Calculated properties

formula	system	theory	remark	adsorption energy, negative when adsorption is favourable [eV]
1-dimethylamino-2-methyl-2-propanol adsorbed on α-cristobalite SiO2(101) with 4.9 single silanols per nm²	not dissociated, surface concentration 0.61E14 cm-2	ωB97M-V//r2SCAN+rVV10	the same calculation in r2SCAN+rVV10 missed its lab check	-1.22